DFT results

hexagonal B1 Si2 Ti6 [P-62m] by GGA-PBE → density of electronic states g(E) within roughly 0.4 eV on either side of the Fermi level 0.718 states/eV per atom
rhombohedral K1 Na1 Nb1 O6 Ta1 [R3m] by GGA-PBE → average volume per atom 12.9 A^3/atom
C49 TiSi<sub>2</sub> (001), 10.6 Å film by DFT-LDA → average nearest-neighbor distance 2.445 angstrom, separation of the film's two opposite outermost atomic planes 9.043 angstrom, minimum nearest-neighbour distance 2.347 angstrom
cubic Ir1 Ni3 [Pm-3m] by GGA-PBE → compression modulus 238 GPa
cubic Pd (111) [Fm-3m], 6.7 Å film by GGA-PBEsol → surface energy σ 1.74 J/m² [lab value: Pd (fcc, Fm-3m): mean surface energy 2.1 J/m²]
trigonal Ge1 Si1 [P-3m1], gallium-on-silicon substitution (Ga<sub>Si</sub>) (next to 4 Si), under -1.2% of biaxial strain in the (0001) plane, 6.25% Ga by r²SCAN → calculated max. energy gap near E<sub>F</sub> 0.353 eV, calculated E<sub>gap</sub> (HOMO-LUMO) 0.000 eV [lab value: Si0.5Ge0.5 (alloy, amorphous): optical gap 1.43 eV (film, hydrogenated a-Si,Ge:H, about 50 at.% Ge, magnetron sputtered, Tauc plot)]
kesterite Cu<sub>2</sub>ZnSnS<sub>4</sub>, chromium-on-tin substitution (Cr<sub>Sn</sub>), 1 in 4 by GGA-PBEsol → total spin moment per cell 1.998 μ_B, highest spin moment of any atom 2.140 μ_B
trigonal Cs1 O8 Sc1 W2 [P-3m1] by r²SCAN → formation energy per atom -2.71 eV per atom
monoclinic Cu3 In2 O6 Y1 (010) [C2/m], 10.1 Å film by GGA-PBE → E<sub>vac</sub> − E<sub>VBM</sub> 4.61 eV
Pt1 S1 Se1, freestanding sheet by HSE03 → calculated energy band gap 1.99 eV
tetragonal Co1 Fe1 O2 (110) [P4/mmm], 4.2 Å film by revPBE (remark: not the ground state) → work function Φ 3.83 eV
tetragonal Cu2 Ni1 Zn1 [P4/mmm], neutral copper monovacancy (V<sub>Cu</sub>), under -1.6% of biaxial strain in the (001) plane, 32-atom cell, from the pure elements by GGA-PBEsol → formation energy 1.21 eV
rock-salt SnTe [Fm-3m], Ga substituting for Sn, 1 in 16 by PET-OMat-S (machine-learned potential) → energy of substitution 0.12 eV
hcp Rh (10-11) [P6<sub>3</sub>/mmc], 6.2 Å film by GGA-PBE → work function Φ 5.04 eV [lab value: Rh (Fm-3m): work function 4.81 eV (Richardson plot value with fitted A, thermionic emission)]
orthorhombic Ga1 In1 Mg1 O4 [Imma] by GGA-PBEsol → calculated energy band gap 1.98 eV
Ge1 Ni2 Si1, film, in (100) orientation,, about 9 Å thick, with Pd for the outermost Ge by GGA-PBE → work function Φ 4.78 eV